Computed values

Compound & Symmetry & Theory & Result \\
\hline
Ba2NbO3N & Cmcm, orthorhombic & r²SCAN & rigidity modulus 56.3 GPa; elastic modulus (E) 145 GPa; Poisson ratio 0.29; theoretical density 6.23 g/cm³; K 113 GPa; universal anisotropy factor AU 0.45 \\
SrLaAgS3 & Cmcm, orthorhombic & r2SCAN+rVV10 & E(VB) − E(VB−1) 0.00 eV \\